lithium–tellurium neutral-atom pair in isolation, energetically most favorable electronic state identified / scalar-relativistic r2SCAN / HOMO level at 0.35 Å separation -4.05 eV / HOMO level at 0.4 Å separation -3.35 eV / HOMO level at 0.45 Å separation -2.80 eV / HOMO level at 0.5 Å separation -3.22 eV / HOMO level at 0.6 Å separation -4.96 eV / HOMO level at 0.7 Å separation -5.26 eV
zinc-blende gallium arsenide, nitrogen atom occupying an arsenic lattice site adjacent to an arsenic vacancy (NAs–VAs), charge 0, spin 1/2, about C1 symmetry, nucleus: Ga with 1 N at 2.07 Å and 2 As at 2.56 Å, with the most spin / HSE06 hybrid DFT (remark: this charge is never the stable one) / net spin within the atom's Voronoi cell 0.408 electrons / s contribution to the site's PAW-sphere spin magnetisation 0.148 electrons / atomic p spin population ρp (PAW sphere) 0.146 electrons / Nd↑ − Nd↓ in the atom's PAW sphere 0.006 electrons
slab of Ge(111) whose top-layer atoms are each capped with one Br, etch step (*Ge)3GeBr + HBr(g) → (*Ge)2GeBr2 + *GeH (HBr breaking the Ge-Ge back bond), 1.25 nm² slab model / HSE06-D3(BJ)//r2SCAN+rVV10 (remark: its k-points omit Γ, so the gap may be too wide) / computed energy gap Eg of the thin slab with its surface states prior to the reaction 1.68 eV / slab HOMO energy vs. vacuum before the reaction step -6.07 eV / LUMO level of the slab before the etch step (E_vac = 0) -4.39 eV / computed electronic gap of the thin slab model at the TS geometry, counting surface states 1.51 eV / computed bandgap of the thin slab with surface states in the adsorbed-product configuration 1.52 eV
amorphous Al2O3 with 7.2 OH per nm², reaction OH* + phenol → OPh* + H2O, 1.11 nm² cell / r2SCAN+rVV10 (remark: this method missed its lab check on barriers; one patch of a glass that a learned potential made; the slab has a lower form) / saddle-point energy relative to the isolated reactants -0.48 eV
Sr₃Ti₂O₇ in the Ruddlesden-Popper structure, I4/mmm symmetry, relaxed to zero stress, a ≤ b along the ideal RP parent axes / DFT (PBEsol) (remark: the same calculation in PBEsol on the r2SCAN+rVV10 structure missed its lab check) / ε∞,aa 5.53 / ε^∞_bb 5.53 / ε^∞_cc 5.26
rock-salt zirconium nitride, oxygen atom occupying a nitrogen lattice site adjacent to a nitrogen vacancy (ON–VN), most stable configuration on the diffusion path / RPBE (remark: a rival form or path lies close; not checked against measurements) / V_rel 0.8 Å3
vacant O site in amorphous In–Ga–Zn oxide (In:Ga:Zn = 1:3:2), 168-atom supercell, sample 8 / HSE06 (relaxed in HSE06) + transition-state theory with r2SCAN prefactors (remark: a learned potential made the glass; not checked against measurements) / activation energy of the defect's diffusivity at charge +2, 100 to 400 °C 1.54 eV / log10 of the Arrhenius prefactor of the diffusivity in cm²/s for charge +2 between 100 and 400 °C -1.3
the gas-phase reaction BCl2(NCO) → BCl2 + NCO / a collision-limit estimate on ωB97M-V//PBE0-D3(BJ) (remark: not checked against measurements) / log10 of the upper limit to the high-pressure-limit rate constant (s⁻¹) at 200 °C -43.1 / log10 of the upper limit to the high-pressure-limit rate constant (s⁻¹) at 300 °C -32.3 / log10 of the upper limit to the high-pressure-limit rate constant (s⁻¹) at 400 °C -24.8
CsCl-type NiAl Σ3 (111)[11̄0] symmetric tilt boundary with Mn replacing Al, solute coverage 1.76 atoms/nm² / r2SCAN meta-GGA / minimum Mn-Ni distance 2.62 angstrom / minimum Mn-Al distance 2.90 angstrom / net Bader charge of the Mn solute atom 0.67 e / expansion normal to the boundary relative to the clean boundary 0.00 angstrom / moment on the Mn solute atom 3.87 μ_B
cyclo[C(CHCH)CCCHCHCH]_ad + O_ad → cyclo[C(CHC)CCCHCHCH]_ad + OH_ad on the (321) surface of Mo / r2SCAN+rVV10//rev-vdW-DF2 (remark: not checked against measurements) / reaction energy with each species adsorbed separately 0.29 eV
bare Rh(111) slab, Cl atom (bonded to 3 Rh of the surface) of the adsorbed product of the step MoO2Cl2 → MoO2Cl* + Cl*, adsorbed at a surface density of 1.01 × 10¹⁴ per cm² / RPBE ΔSCF on r2SCAN+rVV10 geometries (remark: not checked against measurements; the product may have lower forms) / Cl 2p3/2 XPS chemical shift referenced to Cl bonded to Mo in the free MoO₂Cl₂ molecule after addition of the adsorbate-free surface's work function -2.86 eV
a-InGaZnO (In:Ga:Zn = 2:1:1), O atom (bonded to 3 In and 1 Zn; 3.44 Å from the defect) at an O vacancy holding two H (charge +2; as one H on metal and a hydroxyl; the missing O was bonded to 4 In; nearest metals In at 2.0 Å, In at 2.3 Å, In at 2.4 Å, In at 2.7 Å and In at 3.6 Å) / r2SCAN meta-GGA (remark: not checked against measurements; a learned potential made the glass; without the cell's charged background, about 0.2 eV higher per unit of positive charge; with the core hole its sign may differ) / initial-state ΔBE(O 1s) vs. the O mean in the defect-free film 0.18 eV / O 1s BE shift (initial state only, same atom, defective minus pristine) 0.36 eV